Simulation summary

| Formula | System | Functional | Remark | Oxygen K-edge absorption threshold shift ΔE relative to the same atom in the absence of the defect [eV] | O K-edge XAS centroid shift vs. the same atom in the defect-free structure [eV] |
|---|---|---|---|---|---|
| amorphous 2:1:3 indium-gallium-zinc oxide | O atom (neighbours Zn at 1.87 Å (which has 3 O), In at 2.17 Å (6 O), In at 2.20 Å (5 O), In at 2.25 Å (5 O); 2.56 Å from the defect) at an O vacancy (charge +2; the missing O was bonded to 2 In, 1 Ga and 1 Zn; nearest metals In at 2.4 Å, In at 2.5 Å, Zn at 2.6 Å, Ga at 2.8 Å and Zn at 2.9 Å) | r²SCAN with a full core hole | such values missed their lab check; a learned potential made the glass | 0.15 | -0.29 |